Computed values

Formula, Symmetry, Case, Functional, Remark, Result
bare Rh(111), -, "F atom (in F5W; bonded to W; F-W 1.85 Å; one of 2 alike) of the adsorbed product of the step WF6 → WF5* + F*, coverage 1.01 per nm²", RPBE ΔSCF on r²SCAN+rVV10 geometries, not checked against measurements; the product may have lower forms, ΔBE(F 1s) vs. F bonded to W in WF6(g) (adsorbate-free surface work function Φ added) -3.76 eV
clean Si0.5Ge0.5(100)-p(2×2) with buckled dimers, -, "F atom (bonded to Si of the surface; one of 2 alike) of reacted SF6 (split into F3S (on Ge), F (on Ge) and 2 × F (on Si)), at a coverage of 0.82/nm²", r²SCAN ΔSCF on r²SCAN+rVV10 geometries, not checked against measurements; one random arrangement of the alloy; other products may be lower, F 1s XPS chemical shift referenced to the F atom bonded to S in the free SF6 molecule -4.56 eV; ΔBE_initial(F 1s) vs. F bonded to S in SF6(g) -1.99 eV; core-hole screening part of the F 1s CLS relative to F bonded to S in an isolated SF6 molecule -2.57 eV
F-terminated m-HfO2(-111) (18.3 F nm⁻²), -, "F atom (bonded to Mo; F-Mo 1.82 Å; one of 4 alike) of intact adsorbed MoF6, at a coverage of 0.76/nm²", PBEsol ΔSCF on r²SCAN+rVV10 geometries, "not checked against measurements; the surface is metastable, as it has a lower form; a bond of the surface opens; less sure, as electrons probably drifted into a level that the hole pulls down", F 1s XPS chemical shift referenced to the F atom bonded to Mo in the free MoF6 molecule -0.14 eV
Ir(111) with a quarter monolayer of O adsorbed at fcc hollows in a (2×2) pattern, -, "F atom (in F2S; bonded to S; one of 2 alike) of reacted SF4 (split into F2OS (with O from the slab, on Ir) and 2 × F (on Ir)), at a coverage of 0.98/nm²", RPBE ΔSCF on r²SCAN+rVV10 geometries, not checked against measurements; other products may be lower, "ΔEB(F 1s) + Φ(adsorbate-free surface), relative to the average over 4 F bonded to S in gaseous SF4 -2.43 eV"
"CoSi2(111) (bare, Si-Co-Si termination)", -, "F atom (bonded to Ta; one of 3 alike) of intact adsorbed TaF5, at a coverage of 0.91/nm²", r²SCAN ΔSCF on r²SCAN+rVV10 geometries, "not checked against measurements; partly dissociated, with a bond stretched by over 18%", "ΔEB(F 1s) + Φ(adsorbate-free surface), relative to the average over 5 F bonded to Ta in gaseous TaF5 -2.89 eV; initial-state part of the F 1s shift (relative to F bonded to Ta in gaseous TaF5, a mean over 5 such atoms, after adding the adsorbate-free surface's work function) -0.16 eV; final-state (screening) part of the F 1s shift (relative to F bonded to Ta in gaseous TaF5, a mean over 5 such atoms, after adding the adsorbate-free surface's work function) -2.73 eV"
cubic CaF2, -, "Na_Ca-La_Ca pair, charge 0, atom: F with 1 La at 2.34 Å, 2 Ca at 2.35 Å and 1 Na at 2.51 Å, 2.3 Å from the defect", HSE06 ΔSCF on r²SCAN geometries, "such values missed their lab check, which had only other elements", ΔEB(F 1s) relative to the perfect crystal 0.19 eV
clean (0001) surface of β-Si3N4, -, "F atom (in BF2; bonded to B) of reacted BF3 (split into BF2 (on N and Si) and F (on Si)), at a coverage of 0.67/nm²", HSE06 ΔSCF on r²SCAN+rVV10 geometries, "not checked against measurements; the surface is metastable, as it has a lower form; other products may be lower", F 1s XPS chemical shift referenced to the F atom bonded to B in the free BF3 molecule -1.07 eV
Ge(100)-(2×1) slab with one OH at the same end of every dimer in a row and one H at the opposite end, -, "F atom (bonded to Ge of the surface; F-surface Ge 1.74 Å) of reacted ClF3 (split into ClF (with no bond to the surface) and 2 × F (on Ge)), at a coverage of 0.78/nm²", HSE06 ΔSCF on r²SCAN+rVV10 geometries, not checked against measurements; other products may be lower, "core-level F 1s binding-energy shift relative to F bonded to Cl in gaseous ClF3, a mean over 3 such atoms -4.32 eV"
clean MgO(100) surface, -, "F atom (bonded to C, and to Mg of the surface; F-C 1.52 Å, F-surface Mg 2.08 Å) of intact adsorbed hexafluorobutadiene, at a coverage of 0.71/nm²", HSE06 ΔSCF on r²SCAN+rVV10 geometries, "not checked against measurements; at best metastable, as a reacted form is lower", shift in fluorine 1s binding energy from that of fluorine bonded to carbon at a distance of 1.35 Å in C4F6 vapour -3.66 eV
fluorinated wurtzite ZnO(10-10) (F coverage 11.9 nm⁻²), -, "F atom (bonded to Mo, and to Zn of the surface; one of 2 alike) of intact adsorbed MoF6, at a coverage of 0.75/nm²", HSE06 ΔSCF on r²SCAN+rVV10 geometries, "not checked against measurements; the surface is metastable, as it has a lower form; partly dissociated, with a bond stretched by over 18%; at best metastable, as a reacted form is lower; a bond of the surface opens", F 1s XPS chemical shift referenced to the F atom bonded to Mo in the free MoF6 molecule -1.43 eV
"(111) facet of Y2O3 in the bixbyite structure, hydroxylated to 3.1 bridging OH per nm²", -, "F atom (in C2F3O2; bonded to C; one of 2 alike) of the adsorbed product of the step OH* + CF3COOH → O2CCF3* + H2O, at a coverage of 0.52/nm²", r²SCAN ΔSCF on r²SCAN+rVV10 geometries, not checked against measurements; the product may have lower forms, F 1s XPS chemical shift referenced to the F atom bonded to C in the free CF3COOH molecule -1.34 eV; ΔBE_initial(F 1s) vs. F bonded to C in CF3COOH(g) -0.28 eV; core-hole screening part of the F 1s CLS relative to F bonded to C in an isolated CF3COOH molecule -1.06 eV
clean (001) face of TiSi2 in the C54 structure, -, "F atom (bonded to C, and to Ti of the surface) of intact adsorbed hexafluoroacetylacetone (enol), at a coverage of 0.64/nm²", r²SCAN ΔSCF on r²SCAN+rVV10 geometries, "not checked against measurements; the thin slab distorts; the surface is metastable, as it has a lower form", "core-level F 1s binding-energy shift (relative to F bonded to C in gaseous Hhfac, a mean over 3 such atoms, after adding the adsorbate-free surface's work function) -2.37 eV; initial-state part of the F 1s shift (relative to F bonded to C in gaseous Hhfac, a mean over 3 such atoms, after adding the adsorbate-free surface's work function) 0.29 eV; final-state (screening) part of the F 1s shift (relative to F bonded to C in gaseous Hhfac, a mean over 3 such atoms, after adding the adsorbate-free surface's work function) -2.66 eV"
Si(100)-(2×1) slab with one OH at the same end of every dimer in a row and one H at the opposite end, -, "F atom (in C4F5; bonded to C; F-C 1.36 Å) of reacted hexafluorobutadiene (split into C4F5 (on Si) and F (on Si)), at a coverage of 0.85/nm²", PBEsol ΔSCF on r²SCAN+rVV10 geometries, "not checked against measurements; the surface is metastable, as it has a lower form; other products may be lower", "ΔEB(F 1s) relative to gas-phase C4F6, F bonded to C at 1.35 Å -2.01 eV"
"NH/TiN(111) (1 ML, bulk-continuation N sites)", -, "F atom (in F4S, which has no bond to the surface; bonded to S; accepting an H bond from N; one of 2 alike) of reacted SF6 (split into F4S (with no bond to the surface) and 2 × F (on Ti)), at a coverage of 1.08/nm²", PBEsol ΔSCF on r²SCAN+rVV10 geometries, "not checked against measurements; an idealized termination; other products may be lower; a charge-transfer final state, so the main line may lie higher", ΔBE(F 1s) vs. F bonded to S in SF6(g) (adsorbate-free surface work function Φ added) -6.89 eV
"bare (010) surface of NiSi (space group Pnma, b < a and b < c)", -, "F atom (in F4Ta; bonded to Ta, and to Si of the surface) of reacted TaF5 (split into F4Ta (on Si) and F (on Si)), at a coverage of 0.89/nm²", PBEsol ΔSCF on r²SCAN+rVV10 geometries, "not checked against measurements; the thin slab distorts; the surface is metastable, as it has a lower form; other products may be lower", "ΔEB(F 1s) + Φ(adsorbate-free surface), relative to the average over 5 F bonded to Ta in gaseous TaF5 -2.01 eV"
F/a-Al2O3 at 7.2 F atoms nm⁻², -, "F atom (bonded to C, and to Al of the surface) of intact adsorbed hexafluorobutadiene, at a coverage of 0.90/nm²", HSE06 ΔSCF on r²SCAN+rVV10 geometries, "not checked against measurements; one small patch, and a learned potential made the glass; the surface is metastable, as it has a lower form", shift in fluorine 1s binding energy from that of fluorine bonded to carbon at a distance of 1.35 Å in C4F6 vapour 1.02 eV
hydroxylated monoclinic ZrO2(-111) surface (4.5 bridging OH/nm²), -, "F atom (bonded to C; one of 3 alike) of intact adsorbed CF3COOH, at a coverage of 0.75/nm²", HSE06 ΔSCF on r²SCAN+rVV10 geometries, "not checked against measurements; at best metastable, as a reacted form is lower; a bond of the surface opens", F 1s XPS chemical shift referenced to the F atom bonded to C in the free CF3COOH molecule -1.94 eV
hydroxylated anatase TiO2(001) surface (4.7 terminal OH/nm²), -, "F atom (bonded to Si; one of 2 alike) of intact adsorbed SiF4, at a coverage of 0.78/nm²", HSE06 ΔSCF on r²SCAN+rVV10 geometries, not checked against measurements; the real surface's full reconstruction is left out, F 1s XPS chemical shift referenced to the F atom bonded to Si in the free SiF4 molecule -2.41 eV
α-cristobalite SiO2(101) with 2.4 OSiMe3 and 2.4 OH per nm², -, "F atom (in a molecule with no bond to the surface; bonded to Cl; accepting an H bond from O; one of 2 alike) of intact adsorbed ClF3, coverage 0.61 per nm²", HSE06 ΔSCF on r²SCAN+rVV10 geometries, "not checked against measurements; one of several forms of this termination; at best metastable, as a reacted form is lower", "ΔEB(F 1s) relative to gas-phase ClF3, F bonded to Cl at 1.71 Å -2.11 eV"
clean bixbyite In2O3(111) surface, -, "F atom (bonded to C; one of 6 alike) of intact adsorbed hexafluoroacetylacetone (enol), at a coverage of 0.56/nm²", HSE06 ΔSCF on r²SCAN+rVV10 geometries, not checked against measurements, "F 1s chemical shift relative to F bonded to C in gas-phase Hhfac, mean over 6 alike atoms -1.67 eV"
alpha-SnO, P4/nmm, "F on O's site next to K on Sn's site, charge 0, atom: F with 3 Sn at 2.31 to 2.37 Å, 1 K at 2.53 Å and 4 O at 2.61 to 2.83 Å, part of the defect", PBEsol ΔSCF on r²SCAN geometries, "such values missed their lab check, which had only other elements", F 1s core-level binding energy shift relative to substitutional F on the O site in charge state +1 -0.41 eV
4H-SiC, -, "F_C-C_Si pair, 4H polytype, charge -1, on the C site with 4 Si at 1.88 to 1.90 Å and the Si site with 4 C at 1.89 to 1.90 Å, atom: F with 1 Si at 1.62 Å, part of the defect", HSE06 ΔSCF on r²SCAN geometries, "such values missed their lab check, which had only other elements", F 1s core-level binding energy shift relative to substitutional F on the C site in charge state +1 -2.19 eV
wurtzite GaN, -, "F_N-Ca_Ga pair, charge +1, atom: F with 3 Ga at 2.13 to 2.23 Å and 1 Ca at 2.22 Å, part of the defect", PBEsol ΔSCF on r²SCAN geometries, "such values missed their lab check, which had only other elements", F 1s core-level binding energy shift relative to substitutional F on the N site in charge state +2 -0.13 eV